Computed values

A Co atom (in C11H10Co2O5; bonded to 4 C, and to 3 Cu of the surface) of the adsorbed product of the step CCTBA → CO* + C11H10Co2O5* (CCTBA dissociates at its Co-C bond) on pristine Cu(111) (coverage 1.14 per nm²) was studied in r2SCAN on r2SCAN+rVV10 geometries (remark: the product may have lower forms), where its Bader charge of Co (ground state) equals 0.44 e, its Bader charge of Co (with the core hole, counting its charge) equals 0.32 e and its adsorbate's gain of Bader electrons with the core hole (which overstates the charge transfer) equals 0.89.
An O atom (neighbours Ga at 1.84 Å (which has 4 O), Ga at 1.85 Å (4 O), Ga at 2.03 Å (5 O); 2.85 Å from the defect) at interstitial H (charge -1; as H on metal; nearest metals Ga at 1.5 Å, Ga at 2.6 Å, Ga at 2.8 Å, Ga at 3.4 Å and Zn at 3.4 Å) in amorphous In-Ga-Zn-O (In:Ga:Zn = 1:2:1) was studied in r²SCAN (remark: such values missed their lab check; a learned potential made the glass; usually not the lowest form at this charge; includes a lasting rearrangement of the glass), where its quadrupole coupling C_Q of ¹⁷O equals 6.59 MHz and its field-gradient asymmetry η equals 0.34.